Task: estimate the WC result for the (100) surface of Fe5Ni7 (C2/m) (15.8 Å film) (remark: doubtful: it includes the strain energy of another functional's geometry).
Answer: surface energy 2.9 J/m²

Q: What does r2SCAN give for a vanadium atom occupying a Si lattice site in trigonal tantalum silicide TaSi2 (P3112) (1 out of 18)?
A: The ΔE_sub is 1.3 eV.

Q: What does SG4 give for an I atom occupying a Te lattice site (site 1 of 4) in trigonal hafnium zirconium tantalum telluride HfZrTa2Te8 (P-3m1) (1 out of 24)?
A: The density of states within about 0.4 eV of the Fermi energy is 0.499 states/eV per atom.

Task: estimate the r2SCAN result for the (100) surface of tetragonal Ti3Au4 intermetallic (I4/mmm) (d_slab = 5.0 Å) (remark: doubtful).
Answer: density of states within about 0.2 eV of the Fermi energy 0.719 states/eV per atom, spin polarization P close to the Fermi level 18.79 % and largest local magnetic moment (spin contribution) 1.413 μB

Q: What does HSE06 give for the (110) surface of cubic MgZrIrIn intermetallic (F-43m) (d_slab = 9.3 Å) (remark: doubtful: the run may have ended in a false, metastable or unconverged electronic or spin state)?
A: The workfunction is 3.9 eV.

Task: estimate the GAM result for an O atom occupying a N lattice site (site 3 of 6) in monoclinic In2Al2N3Sb (Pm) (1 out of 12).
Answer: density of states within about 0.4 eV of the Fermi energy 0.131 states/eV per atom

Task: estimate the PBEsol result for P substituting for Al in AgAlTe2 (I-42d) (1 in 8).
Answer: ΔE_sub 2.5 eV

Q: What does HSE06 give for a Cd atom occupying an Au lattice site in cubic gold chromium gallium sulfide AuCr4GaS8 (F-43m) (1 out of 4) (remark: not the ground state; doubtful)?
A: The spin polarization P close to the Fermi level is -12.83 %.

Task: estimate the PET-OMat-S (machine-learned potential) result for TiCoGe (Pnma).
Answer: shear modulus (VRH average) 73.25 GPa, isotropic Young's modulus in the Voigt–Reuss–Hill (VRH) scheme 189.9 GPa, highest zone-center phonon frequency of the computed cell 308.6 cm^-1, Hill-averaged Poisson ratio 0.297, speed of sound (longitudinal, polycrystalline) 5.950 km s⁻¹ and transverse sound velocity v_t of the polycrystalline aggregate 3.200 km s⁻¹

Task: estimate the HSE06 result for neutral interstitial He in monoclinic Cd2Sn2AsSb3 (C2) (supercell of 32 atoms).
Answer: calculated electronic gap between occupied and empty levels 0.114 eV

Q: What does HSE06 give for the (101) surface of tetragonal CoNi4Cu intermetallic (P4/mmm) (d_slab = 4.8 Å)?
A: The calculated electronic band gap is 0.0 eV.

Task: estimate the PBEsol result for a neutral Al vacancy (site 2 of 2) in monoclinic Ti2NbRu6Al3 intermetallic (C2/m) (supercell of 24 atoms).
Answer: density of states within about 0.4 eV of the Fermi energy 0.797 states/eV per atom

Q: What does optPBE-vdW give for the (110) surface of tetragonal MgSc3Ru2 intermetallic (P4/mmm) (d_slab = 4.5 Å) (remark: doubtful: it includes the strain energy of another functional's geometry)?
A: The surface energy is 1.5 J/m².

Task: estimate the LDA result for the (100) surface of Ta2PtPd4 (C2/m) (4.4 Å film).
Answer: workfunction 4.6 eV

Task: estimate the HSE06 result for trigonal magnesium cadmium sulfide MgCdS2 (P3m1).
Answer: calculated widest band gap in the vicinity of the Fermi level 2.917 eV and calculated electronic gap between occupied and empty levels 2.917 eV

Task: estimate the PET-OMAD-S (machine-learned potential) result for tetragonal silver copper indium selenide AgCuIn2Se4 (I-42m) (remark: without LO-TO splitting).
Answer: highest-frequency Γ mode without LO–TO splitting 207 cm^-1